Simulation summary

formula & symmetry & system & functional & remark & result \\
\hline
amorphous In-Ga-Zn-O (In:Ga:Zn = 4:1:1) & - & In atom (bonded to 5 O; to 4 O without the defect; 3.45 Å from the defect) at interstitial H (charge -1; as H on metal; nearest metals Zn at 1.7 Å, In at 1.8 Å, Ga at 2.8 Å, In at 3.3 Å and In at 3.4 Å) & r2SCAN & not checked against measurements; a learned potential made the glass; usually not the lowest form at this charge; without the cell's charged background, about 0.2 eV higher per unit of positive charge; with the core hole its sign may differ & initial-state indium 1s core-electron binding energy minus its mean value in the film without defects -0.23 eV; In 1s BE shift (initial state only, same atom, defective minus pristine) -0.31 eV \\
F diffusion along the Σ11 (113)[1-10] symmetric tilt grain boundary in fcc Ir & - & - & r2SCAN & this method missed its lab check & Q along [1$\bar{1}$0] (formation + migration) 2.78 eV; Q along [33$\bar{2}$] (formation + migration) 3.53 eV; activation energy difference relative to bulk diffusion, along the easiest direction -0.16 eV; Q$_{gb}$,min − Q$_{bulk}$ + E$_{seg}$ -1.39 eV \\
initially bare NbN(100), after replacing 7.7 N per nm² by 3 F each & - & 0.78 nm² cell & r2SCAN+rVV10 & a rebuilt layer, which a real surface needn't reach; r2SCAN+rVV10's magnetism here may be an artefact; the slab may be too thin & avg. Bader partial charge, added F on 2 Nb -0.70 e; average F–Nb distance for added F with 2 bonded Nb neighbours 2.095 Å \\
bare Si(001) slab with the (2×1) reconstruction & - & band of the symmetric Ge-H stretch of GeH2 bonded to Ge (one mode per cell) at the reacting site after the step Ge2H6(g) → Ge2H5* + H* (at neighbouring atoms of two dimers in one row (bare Si and bare Ge)), lateral cell size 2.4 nm² & r2SCAN+rVV10 & the product may have lower forms & harmonic frequency ω 2141 cm-1; anharmonic wavenumber ν̃_anh (Morse approximation) 2064 cm-1; harmonic frequency with H replaced by D 1520 cm-1 \\
hexacoordinate site on the (100) face of ScF$_{3}$ & - & reaction Sc(Me2amd)* + 2 F* → Sc vacancy + ScF2(Me2amd)(g) (Me2amd = N,N'-dimethylacetamidinate) at a top Sc atom (originally bonded to 6 F), lateral cell area of 1.62 nm² & HSE06-D3(BJ)//r2SCAN+rVV10 & not checked against measurements; includes a rearrangement of the surface; the vacancy's form may be peculiar to r2SCAN+rVV10 & etch product desorption energy 5.15 eV \\
reaction Al(N(CH3)2)3* → Al(N(CH3)2)2* + N(CH3)2* on Al-terminated RuAl(100) precovered with 2.5 (Cp) per nm² & - & simulation cell of 1.61 nm² in the surface plane & harmonic transition-state theory on optB88-vdW//rev-vdW-DF2 & the same calculation in rev-vdW-DF2 missed its lab check on clean surfaces' barriers; any barrier to entering the layer is left out; may be too fast, as any rise to the separated fragments isn't counted & log10 of the reactive sticking coefficient at 300 °C, neglecting site blocking by the layer -4.1 \\
β2 phase of the otherwise clean GaAs(001)-(2×4) surface & - & reaction Al(CH3)2* → AlCH3* + CH3* (decomposition of an adsorbed fragment; the group's CH3 moves to a surface Ga atom that is two bonds from its site, and its Al atom bonds to a surface As atom that is bonded to its site) at a threefold atom at the trench's edge and the dimer atom that it bears (Ga-CH3 and As-Al(CH3)2), 2.55 nm² slab cell & RPBE//r2SCAN+rVV10 & not checked against measurements; the surface rearranged as it relaxed & energy of reaction 0.57 eV \\
amorphous Ga-Zn oxide (Ga:Zn = 5:1) & - & 16 O atoms (those within 4 Å of the defect) at an O vacancy with one H 2.4 Å away (charge -1; as H on metal; the missing O was bonded to 2 Ga and 1 Zn; the metals nearest to the vacant site are Ga at 1.5 Å, Zn at 1.7 Å, Ga at 2.1 Å, Ga at 2.6 Å and Ga at 2.9 Å) & r2SCAN & not checked against measurements; a learned potential made the glass; metals trap two of the electrons; without the cell's charged background, about 0.2 eV higher per unit of positive charge & average initial-state O 1s BE shift vs. the same atoms in the defect-free cell -0.07 eV \\
amorphous In-Ga-Zn oxide (In:Ga:Zn = 1:3:2) & - & O atom (bonded to 2 Ga and 1 Zn; 3.09 Å from the defect) at an O vacancy (charge 0; the missing O was bonded to 2 Ga and 1 Zn; nearest metals Ga at 1.5 Å, Ga at 1.6 Å, Zn at 1.9 Å, Ga at 3.5 Å and Zn at 3.5 Å) & r2SCAN & such values missed their lab check; a learned potential made the glass & ¹⁷O quadrupole coupling C_Q (eQV_zz/h) 4.75 MHz; η (EFG) 0.23 \\
amorphous form of InGaZnO$_{4}$ & - & O vacancy with one H 2.7 Å away (charge 0; as H on metal; the missing O was bonded to 1 In, 1 Ga and 1 Zn; the metals nearest to the vacant site are In at 2.0 Å, Zn at 2.1 Å, Zn at 2.3 Å, Zn at 3.1 Å and In at 3.2 Å) & LAK on r2SCAN geometries & not checked against measurements; a learned potential made the glass; the structure isn't a minimum in HSE06; it may ionize in a larger cell; this form is never the stable one in HSE06 & rms width of the whole ESR spectrum from In, Ga and H hyperfine coupling 527.8 mT; overall ESR hyperfine broadening from In, Ga and H nuclei (standard deviation σ, single dominant nucleus excluded) 32.3 mT; participation ratio P of the spin distribution (~170-atom cell, whole cell = 1) 0.043 \\
amorphous InGaO_x (In/Ga = 2/1) & - & O atom (bonded to 4 In; 2.92 Å from the defect) at an O vacancy holding two H (charge +2; as one H on metal and a hydroxyl; the missing O was bonded to 2 In and 2 Ga; nearest metals Ga at 1.8 Å, Ga at 1.9 Å, In at 2.7 Å, In at 3.2 Å and Ga at 3.5 Å) & LAK on r2SCAN geometries & such values missed their lab check; a learned potential made the glass; includes a lasting rearrangement of the glass & ¹⁷O quadrupole coupling C_Q (eQV_zz/h) 4.11 MHz \\
AlSb & F-43m & Ge on Al's site, charge -1, Ge relaxed off the site, like an interstitial beside a vacancy & r2SCAN & - & minimum principal value of the onsite force-constant tensor Φ$_{ii}$ of the germanium atom 3.9 eV/Å²; Ge self-force constant in the principal direction of intermediate stiffness 7.8 eV/Å²; largest eigenvalue of the on-site force-constant matrix of Ge 7.8 eV/Å² \\
hexagonal La$_{2}$O$_{3}$ & - & B$_\text{i}$ migration, path: the lowest for long-range travel within one plane, charge -1 & PBEsol & a change of spin could lower the barrier; a rival form or path lies close; the supercell may bias an open shell's anisotropy; not checked against measurements & lowest principal value of the elastic dipole difference, saddle point minus orientation-averaged ground state (positive = expansive) -13.7 eV; second-largest eigenvalue of the migration dipole tensor P$_{sad}$ − ⟨P$_{gs}$⟩, ground state averaged over its orientations, positive sign for dilation -9.2 eV; maximum eigenvalue of the elastic dipole difference P$_{saddle}$ − ⟨P$_{gs}$⟩, with ⟨ ⟩ the average over orientations (positive = expansive) -4.3 eV \\
diffusion of the pair of substitutional Cl and a vacancy on Si sites along the Σ11 (113)[1-10] symmetric tilt grain boundary in fluorite CoSi2 & - & - & RPBE & not checked against measurements & segregation energy referenced to the identical defect in bulk CoSi$_{2}$ (negative values favor segregation) -2.07 eV \\
hydroxylated rutile SnO$_{2}$ (110) surface with terminal and bridging OH densities of 4.7 and 4.7 nm⁻² respectively & - & reaction O-Ga(NMe2)2* + H2O → O-Ga(NMe2)(OH)* + HNMe2 (co-reactant's ligand exchange; following O-H* + Ga(NMe2)3 → O-Ga(NMe2)2* + HNMe2; the grafted Ga is bonded to one O and one OH of the surface), 1.29 nm² slab cell & rev-vdW-DF2//r2SCAN+rVV10 & not checked against measurements; other bonds change too; sensitive to the slab's thickness; the reference surface relaxed to a lower form; the starting surface has a lower form; the surface rearranged as it relaxed & energy of reaction between isolated reactants and isolated products 1.10 eV; reaction energy at the most stable site found, from separated reactants to separated products -0.11 eV; reaction energy from separated reactants to adsorbed products, before desorption -0.72 eV \\
vapor-phase protolysis MoO$_{2}$F$_{2}$ + HN(CH$_{3}$)$_{2}$ -> MoO$_{2}$(N(CH$_{3}$)$_{2}$)F + HF & - & - & ωB97M-V//ωB97X-D3(BJ) & this method missed its lab check on activation energies & Δ‡H at 298 K (singlet PES, referenced to separated reactants) 23.7 kJ/mol \\
h-BN & P6$_{3}$/mmc, hexagonal & C$_\text{B}$–V$_\text{N}$ pair, at the measured lattice, charge +1, spin 1/2, about C2v symmetry, nucleus: B with 3 N at 1.44 to 1.50 Å, 2.45 Å from the atom with the most spin, mean of 2 alike & DD-PBE0 on HSE06 geometries & - & ¹¹B Fermi contact term A$_{iso}$ 6.74 MHz; dipolar hyperfine coupling T of ¹¹B (A∥ = a$_{iso}$ + 2T) 1.75 MHz; boron-11 quadrupole coupling constant (QCC) 3.64 MHz; spin-up minus spin-down electron count in the atom's Voronoi cell 0.008 electrons \\
amorphous InZnO_x (In/Zn = 1/3) & - & O atom (bonded to 4 Zn; 2.99 Å from the defect) at an O vacancy (charge +2; the missing O was bonded to 1 In and 4 Zn; nearest metals Zn at 2.0 Å, Zn at 2.1 Å, Zn at 2.3 Å, In at 2.4 Å and Zn at 3.0 Å) & r2SCAN & such values missed their lab check; a learned potential made the glass; includes a lasting rearrangement of the glass; the sign means little, as η is near 1 & ¹⁷O quadrupole coupling C_Q (eQV_zz/h) -2.47 MHz; η (EFG) 0.96 \\
layered hexagonal (held flat) GaN with Zn on 16.7% of the cation sites and Ti on 16.7% of the cation sites & - & clamped to the wurtzite phase's (0001) plane at -2% biaxial strain, one quasi-random Ga32Zn8Ti8N48 cell & HSE06 on r2SCAN+rVV10 geometries & this method missed its lab check & calculated band-gap energy (counting any defect levels) 2.40 eV \\
zinc-blende ZnSe & F-43m & Ag on Zn's site, net spin 1 μB at charge 0 and 0 μB at charge -1 & DD-r2SCAN & from an extrapolated curve; such barriers missed their lab check, and real ones can be far lower & classical hole-capture energy barrier from the crossing of the configuration-coordinate curves, initial charge -1 0.30 eV \\
rhodium silicide RhSi & Pnma, orthorhombic & Sc diffusion by exchange with a vacancy, at a Rh lattice site with a paired Rh vacancy, cell axes ordered b < a < c & PBEsol on r2SCAN geometries & not checked against measurements; an upper bound; activation energies built on it missed their lab check & E$_{m}$ along [010] 3.06 eV; upper-bound migration barrier for diffusion in the (001) plane 3.07 eV; upper bound on the barrier to 3D long-range migration, E$_{m}$ 3.64 eV; energy of the highest solute–vacancy exchange transition state above the lowest-energy solute–vacancy pair 1.60 eV \\
reaction Ni(PF3)* → Ni* + PF3* on Ni-terminated δ-Ni2Si(100) (axes b < a < c) precovered with 8.6 SiCl per nm² & - & simulation cell of 1.05 nm² in the surface plane & optB88-vdW//rev-vdW-DF2 & the same calculation in rev-vdW-DF2 missed its lab check on clean surfaces' barriers; the layer rearranges into a higher form than its reference, and a lower one may exist; the layer has a lower arrangement that the search missed & barrier height from the adsorbed reactant to the transition state 0.26 eV \\
amorphous GaZnO_x (Ga/Zn = 2/1) & - & O atom (neighbours Ga at 1.81 Å (which has 4 O), Ga at 1.83 Å (4 O), Zn at 2.05 Å (5 O)), quenched sample no. 2, free of defects, convolved with a 1 eV broadening function, energies calibrated on the observed peak of ZnO & r2SCAN with a full core hole & not checked against measurements; a learned potential made the glass & O K-edge XANES peak height (absolute cross section, peak 1 of 3) 1.01 Mb; peak absorption cross section at the oxygen K edge (2nd peak out of 3) 0.99 Mb; O K-edge absorption cross section at the 3rd of 3 peaks 0.67 Mb \\
(100) surface of LiF & - & ligand transfer F* + SiH4 → H* + SiH3F, which hands H to a top Li atom (originally bonded to 5 F), lateral cell area of 1.18 nm² & RPBE//r2SCAN+rVV10 & not checked against measurements; the product has a lower form & E$_{rxn}$, isolated reactants to isolated products 2.94 eV \\
Al & Fm$\bar{3}$m, cubic & Co_Al-O_i pair, 108-site cell, 2.10 Å separation, no common host neighbours, O with 3 Al neighbours & RPBE on rescaled r2SCAN geometries & not checked against measurements; too high if the lone guest has a lower state with a moment & E$_{b}$ (positive if bound) -0.376 eV \\
amorphous SiO2 with 4.1 F per nm² & - & etch step (*O)2SiF2 + CH3F(g) → (*O)SiF3 + *OCH3 (CH3F breaking the Si-O back bond; once the site has reacted with 1 HF), at the Si that starts bonded to F at 1.56, F at 1.57, O at 1.60 and O at 1.60 Å, whose 1.60 Å bond breaks, 1.45 nm² cell & r2SCAN+rVV10 & this method missed its lab check on barriers; one patch of a glass that a learned potential made; one site of one small amorphous model; the surface is metastable, as it has a lower form & reaction barrier measured from the adsorbed initial state 2.30 eV; E$_{TS}$ (relative to separated reactants) 1.95 eV; reverse barrier 2.48 eV; overall activation barrier ΔE‡ (largest uphill difference between any state and a subsequent one) 2.30 eV \\
pristine fcc Cu & - & smallest cell, too small to slip, elongated along the normal to (771) at 0 K without lateral cell relaxation or shear, tensile stress counted positive & r2SCAN & - & normal component of stress at 0% extension 0.1 GPa; normal component of stress at 3% extension 6.3 GPa; normal component of stress at 6% extension 11.2 GPa; normal component of stress at 9% extension 15.0 GPa; normal component of stress at 12% extension 17.6 GPa; normal component of stress at 15% extension 19.1 GPa \\
clausthalite (PbSe) & - & Sr$_\text{Pb}$ center, atoms exchanged with reservoirs of the pure elements & rev-vdW-DF2 with HSE06 band edges & not checked against measurements & formation energy for E$_{F}$ in the middle of the band gap -3.07 eV; favored charge state for the Fermi level at the gap center 0.00 e \\
HCHO(ads) on CH$_{3}$-precovered Ru(0001) with a CH$_{3}$ areal density of 5.9 × 10^14 cm⁻² & - & simulation cell of 1.02 nm² in the surface plane & optB88-vdW//rev-vdW-DF2 & the same calculation in rev-vdW-DF2 missed its lab check on clean surfaces & adsorption energy E$_{ads}$ (negative = bound) -1.24 eV; ΔE$_{ads}$ relative to the clean surface (positive = weaker adsorption) 0.12 eV \\
short-circuited Ir/o-Hf$_{0.5}$Zr$_{0.5}$O$_{2}$/Ir heterostructure (polar Pca2_1 phase, all layers (111)-oriented) & - & 6 cation planes thick, ordered alloy, fcc Ir strained to fit the film, abrupt single-domain model, polarization counted from cubic fluorite, with 1 O added for each outermost cation at its top interface, polarized away from the top interface, planes counted from the interface that the polarization points away from & r2SCAN+rVV10 & not checked against measurements & out-of-plane polar off-centering of cations relative to anions in cation plane 1 0.11 Å; out-of-plane polar off-centering of cations relative to anions in cation plane 2 0.11 Å; out-of-plane polar off-centering of cations relative to anions in cation plane 3 0.12 Å; out-of-plane polar off-centering of cations relative to anions in cation plane 4 0.12 Å; out-of-plane polar off-centering of cations relative to anions in cation plane 5 0.12 Å; out-of-plane polar off-centering of cations relative to anions in cation plane 6 0.17 Å \\
aqueous conversion of [Ce(C6H6O7)(H2O)5]²⁺ (square antiprismatic, singlet, ligand bound by 1 alcohol O and 2 carboxyl O, protonated at carboxyl O ×2) to [Ce(C6H6O7)(H2O)6]²⁺ (tricapped trigonal prismatic, singlet, ligand bound by 1 alcohol O and 2 carboxyl O, protonated at carboxyl O ×2) & - & balanced by liquid water; ligand, in any protonation state: citrate & ωB97M-V/SMD//B3LYP-D4 with no outer waters & not checked against measurements & ΔG°(25 °C) 16.1 kJ/mol \\
amorphous InGaO_x (In/Ga = 1/1) & - & O atom (bonded to 1 In and 2 Ga; 3.36 Å from the defect) at an O vacancy holding one H (charge +1; as H on metal; the missing O was bonded to 3 In and 1 Ga; nearest metals In at 2.5 Å, In at 2.5 Å, In at 2.7 Å, Ga at 2.7 Å and In at 3.0 Å) & LAK on r2SCAN geometries & such values missed their lab check; a learned potential made the glass; includes a lasting rearrangement of the glass & ¹⁷O quadrupole coupling C_Q (eQV_zz/h) 4.37 MHz \\